Computed values

TM predicts that Pb_{Bi} (8-fold site) in tetragonal Bi2RhCa in P4/nmm (1 in 16) has an average DOS within approximately ±0.4 eV of the Fermi level of 0.596 states/eV per atom. LDA predicts that neutral Si_{Ni} (4-fold site) in tetragonal Ni2LaSi2 in P4/nmm (30-atom cell) has an average DOS within approximately ±0.4 eV of the Fermi level of 0.525 states/eV per atom. rVV10 gives Al_{S} (3-fold site) in monoclinic Sb2AsS2 in C2/m (5% Al) an average DOS within approximately ±0.4 eV of the Fermi level of 0.147 states/eV per atom. PBEsol gives Ta_{Zr} in tetragonal Ga3NbZr4 in I4/mcm (12.5% Ta) an average DOS within approximately ±0.4 eV of the Fermi level of 0.898 states/eV per atom.